Computed values

polar orthorhombic (Pca21) ZrO2 with Y on 12.5% of the cation sites and compensating vacancies on 3.12% of the O sites, coherently strained (001) film, -2% biaxial, disorder represented by one Zr28Y4O62 quasirandom cell, single ferroelectric domain, 1-axis long, 3-axis parallel to the fluorite-referenced polarization by r²SCAN (remark: not checked against measurements; a more distorted form of the stress-free polar phase is lower; linear only in small strains) -> elastic stiffness coefficient c44 (Voigt notation) 68 GPa, elastic stiffness coefficient c55 (Voigt notation) 69 GPa, elastic stiffness coefficient c66 (Voigt notation) 108 GPa
Pca21 Hf0.5Zr0.5O2 with N replacing 3.12% of the anions and F replacing 3.12% of the anions, stress-free, one Hf16Zr16O60N2F2 SQS, monodomain, 1 = long axis, 3 = polarization direction with fluorite as the nonpolar reference by LDA (remark: not checked against measurements) -> elastic stiffness coefficient c44 (Voigt notation) 88 GPa, elastic stiffness coefficient c55 (Voigt notation) 94 GPa, elastic stiffness coefficient c66 (Voigt notation) 131 GPa
polar orthorhombic Hf0.5Zr0.5O2 (space group Pca2_1) with 6.25% of the cations replaced by Y and 3.12% of the anions replaced by H, stress-free, one Hf15Zr15Y2O62H2 SQS, monodomain, 1 = long axis, 3 = polarization direction with fluorite as the nonpolar reference by r2SCAN+rVV10 (remark: not checked against measurements) -> elastic stiffness coefficient c44 (Voigt notation) 89 GPa, elastic stiffness coefficient c55 (Voigt notation) 87 GPa, elastic stiffness coefficient c66 (Voigt notation) 124 GPa
polar orthorhombic (Pca21) ZrO2 with Ba on 6.25% of the cation sites and Nb on 12.5% of the cation sites, stress-free, one Zr26Nb4Ba2O64 SQS, monodomain, 1 = long axis, 3 = polarization direction with fluorite as the nonpolar reference by HSE06 (remark: not checked against measurements) -> elastic stiffness coefficient c44 (Voigt notation) 79 GPa, elastic stiffness coefficient c55 (Voigt notation) 53 GPa, elastic stiffness coefficient c66 (Voigt notation) 90 GPa
polar orthorhombic (Pca21) Hf0.5Zr0.5O2 with Gd on 6.25% of the cation sites, Ti on 3.12% of the cation sites and compensating vacancies on 1.56% of the O sites, stress-free, one quasi-random Zr15Hf14Gd2TiO63 cell, single domain, axis 1 the long one and 3 along the polarization as counted from fluorite by LDA (remark: not checked against measurements) -> elastic stiffness coefficient c44 (Voigt notation) 80 GPa, elastic stiffness coefficient c55 (Voigt notation) 81 GPa, elastic stiffness coefficient c66 (Voigt notation) 118 GPa
polar orthorhombic (Pca21) HfO2 with Ca on 3.12% of the cation sites, compensating vacancies on 1.56% of the O sites and uncompensated vacancies on 3.12% of the O sites, stress-free, one quasi-random Hf31CaO61 cell, single domain, axis 1 the long one and 3 along the polarization as counted from fluorite by PBEsol (remark: not checked against measurements) -> elastic stiffness coefficient c44 (Voigt notation) 84 GPa, elastic stiffness coefficient c55 (Voigt notation) 82 GPa, elastic stiffness coefficient c66 (Voigt notation) 117 GPa
Pca2_1 ZrO2:Sr with 3.12% Sr on the cation sublattice and 1.56% compensating plus 1.56% uncompensated V_O on the O sublattice, stress-free, one Zr31SrO62 SQS, monodomain, 1 = long axis, 3 = polarization direction with fluorite as the nonpolar reference by r²SCAN (remark: not checked against measurements) -> elastic stiffness coefficient c44 (Voigt notation) 81 GPa, elastic stiffness coefficient c55 (Voigt notation) 75 GPa, elastic stiffness coefficient c66 (Voigt notation) 106 GPa
Hf0.5Zr0.5O2:Sn (Pca2₁, Sn on 6.25% of cation sites), coherently strained (111) film, -2% biaxial, disorder represented by one Hf15Zr15Sn2O64 quasirandom cell, single ferroelectric domain, 1-axis long, 3-axis parallel to the fluorite-referenced polarization by LDA (remark: not checked against measurements) -> elastic stiffness coefficient c44 (Voigt notation) 94 GPa, elastic stiffness coefficient c55 (Voigt notation) 104 GPa, elastic stiffness coefficient c66 (Voigt notation) 144 GPa